DFT results

Formula & Case & Method & Remark & Core-level O 1s binding energy (from the vacuum level of the adsorbate-free surface, calibrated to one measured line) [eV] & Core-level O 1s binding-energy shift (relative to the substrate's own line) [eV] \\
\hline
a-SiO2 with CH3 bonded to surface Si at 4.1 groups/nm² & O atom (in OH; bonded to H, and to Si of the surface; donating an H bond to O) of reacted H2O2 (split into OH (on Si) and CH4O (with CH3 from the slab, with no bond to the surface)), 0.69 nm⁻² coverage & HSE06 ΔSCF on r²SCAN+rVV10 geometries & its lab check passed, but had no case like this; one small patch, and a learned potential made the glass; other products may be lower & 536.95 & -0.33 \\